Computed values

A neutral Mo vacancy in a sheet of MoS2 (under +1.2% of biaxial strain in its plane, 36-atom cell) was studied in revTPSS, where its ionization potential equals 5.7 eV.

Within LDA, a neutral As vacancy in Li4ZnCd3As4 in P-43m (24-atom cell, from the pure elements) (remark: doubtful: it includes the strain energy of another functional's geometry) is found to have an E_form of 2.6 eV.